compound; space group; system; theory; remark; total magnetic moment per atom [Bohr magnetons per atom]
BaFe4O7; P63/m; -; PBEsol; not the ground state; 1.00
Na2FeRuO6; R-3, #148; -; r²SCAN+SOC; -; 0.48
CaCoF5; C2/m, #12; (001) biaxial strain, ε = -2%; HSE06; -; 0.00
manganese aluminium boride MAB phase; Cmmm, #65; (100) biaxial strain, ε = -1.2%; HISS; -; 0.29
ZrCo2In; Fm-3m; -; PBEsol; -; 0.26
VCu6In; P4/mmm, #123; lattice parameters set to VPd6In values; r²SCAN+rVV10; -; 0.32
H4NiO2Br2; C2/m, #12; -; PBEsol; -; 0.22
MnSi2; Fm-3m; -; AM05+SOC; -; 0.53
ZrMnGaC; P-6m2; on the lattice of TiMnGaC; PBEsol; -; 0.23
CoFCl; P21/m; spins 90° spiral; rev-vdW-DF2; -; 0.00
Cr2S2ClI; Pmm2, #25; -; r²SCAN+rVV10; -; 1.00
IrMn; P4/mmm; +3.6% shear strain between [110] and [001]; BEEF-vdW; -; 0.00
PuGa2; P6/mmm, #191; (11-20) biaxial strain, ε = +0.75%; LDA; -; 1.79
Mn2Pd3Ni; C2/m, #12; -; PBEsol; -; 1.51
Fe2Co3In; C2/m, #12; -; PBEsol; -; 1.61
L12 VPd3; -; (001) biaxial strain, ε = -1%; AM05; -; 0.31
manganese aluminum; P4/mmm, #123; -1.5% axial strain in the [001] direction; r2SCAN; -; 1.32
Mg5FeS6; C2/m, #12; -; optB88-vdW; -; 0.33
RuCrIr6; P4/mmm, #123; -; r2SCAN; not the ground state; 0.00
Li2BaCrO4; I-42m, #121; -; SCAN; -; 0.25
RuAgF6; P-31c; at 10 GPa; B1WC; -; 0.38
CoIr2In3; P-3m1; on the lattice of CoNi2In3; r2SCAN; -; 0.22
Ba2MnTeO6; Fm-3m, #225; -; HSEsol; -; 0.50
NbWFe2Co8; P-4m2, #115; -; r2SCAN; -; 1.36
V2InO6; C2/m; -; HSE06; -; 0.11
MoVTe4; P-3m1; -2% biaxial strain in the (0001) plane; SCAN+rVV10; -; 0.17
CoNi6Sb; P4/mmm, #123; +1% biaxial (110) strain at constant perpendicular cell length; GAM; -; 0.56
Heusler GdAg2In; -; -; r2SCAN; -; 1.80
Pt7Ni; Fm-3m, #225; magnetic moments reversed on every other (001) plane; BEEF-vdW; -; 0.00
FeCo3B4; Pm, #6; -; PBEsol; -; 0.11
VTa2Se4; C2/m, #12; -; PBEsol; -; 0.31
L12 Fe3Ga; -; -; LDA (VWN); -; 1.68